- delafossite CuInO2 in R-3m, (01-12) surface, ending in O over CuIn, from the bulk band edges: DFT-HSE06 electron affinity 3.9 eV
- bismuth copper oxyselenide in P4/nmm, (101) surface plane, outermost layer Bi, subsurface CuO, from the bulk band edges: DFT-r2SCAN electron affinity 3.2 eV
- barium pyrovanadate in P-1, (010) surface plane, outermost layer O, subsurface O, O, O and BaO, from the bulk band edges: DFT-HSE06 electron affinity 3.0 eV
- Rh2O3(II)-type ferric oxide, (100) surface plane, outermost layer O, subsurface Fe, from the bulk band edges: r²SCAN+U electron affinity 4.0 eV [expt.: Fe2O3 (α, R-3c): electron affinity = 4.5 eV]
- ordered Mg0.75Hg0.25Se in P-43m, (100) surface plane, outermost layer Mg (out of MgHg), subsurface 2 Se, from the bulk band edges: r²SCAN+rVV10 electron affinity 4.0 eV
- BaSnO2 in P21/c, (001) surface, ending in O over Ba2Sn2O2, from the bulk band edges: DFT-r2SCAN electron affinity 1.6 eV
- t-lanthanum vanadate, (100) surface plane, outermost layer O, subsurface LaVO2, from the bulk band edges: DFT-r2SCAN electron affinity 4.1 eV
- La3AsO3 in C2/m, (100) surface plane, outermost layer O, subsurface La, from the bulk band edges: DFT-r2SCAN electron affinity 1.4 eV